Task: estimate the DFT (r2SCAN) result for a neutral Al-on-Li antisite in LiAl5O8 in P4332 (56-atom cell).
Answer: average outward breathing displacement of the defect's nearest neighbours -0.134 Å and maximum host-atom displacement Δr_max 0.135 Å

Task: estimate the DFT (r2SCAN) result for a neutral lanthanum vacancy (VLa) (next to 6 Ni and 12 Pt) in LaPt4Ni in P-31m (36-atom cell).
Answer: average outward breathing displacement of the defect's nearest neighbours -0.024 Å and maximum host-atom displacement Δr_max 0.141 Å